MACE-MPA-0 (machine-learned potential) predicts that Sr2HfRuO6 in I4/m (+1% biaxial strain in the (001) plane) has an E$_{strained}$ − E$_{unstrained}$ of 2.100 meV atom⁻¹ and a half-trace of the in-plane stress tensor (compression negative) of 2.525 GPa.

EAM (force field) gives PdAg3 in I4/mmm (+3% uniaxial strain along [001], other dimensions held) an E$_{strained}$ − E$_{unstrained}$ of 5.522 meV atom⁻¹ and a σ (uniaxial, tension positive) of 3.473 GPa.

PBE+D3(BJ) gives Ga$_{2}$NP in No. 8 (+1.5% uniaxial deformation along [001]) an E$_{strained}$ − E$_{unstrained}$ of 1.655 meV atom⁻¹ and a σ (uniaxial, tension positive) of 2.276 GPa.

PET-OMat-S (machine-learned potential) predicts that TiIr$_{2}$NiSi$_{4}$ in No. 6 (under +3.38% shear between [100] and [010]) has an E$_{strained}$ − E$_{unstrained}$ of 1.137 meV atom⁻¹ and a shearing stress (τ) of 0.750 GPa.

PBE+D3(BJ) predicts that ordered In$_{0.75}$Ga$_{0.25}$Se in No. 156 (under +1.8% shear between [1-100] and [0001]) has an E$_{strained}$ − E$_{unstrained}$ of 0.241 meV atom⁻¹ and a shearing stress (τ) of 0.154 GPa.

vdW-DF predicts that MgSO in No. 160 (+1.6% equibiaxial strain in (0001), other strain components zero) has an E$_{strained}$ − E$_{unstrained}$ of 3.411 meV atom⁻¹ and a half-trace of the in-plane stress tensor (compression negative) of 2.213 GPa.

r²SCAN predicts that sodium metaphosphate in No. 167 (-1.5% (0001) biaxial strain) has an E$_{strained}$ − E$_{unstrained}$ of 2.059 meV atom⁻¹ and a half-trace of the in-plane stress tensor (compression negative) of -1.438 GPa.

GGA-PBEsol gives Ti$_{4}$MoAl$_{3}$ in No. 8 (-2% (100) biaxial strain) an E$_{strained}$ − E$_{unstrained}$ of 9.202 meV atom⁻¹ and a half-trace of the in-plane stress tensor (compression negative) of -4.157 GPa.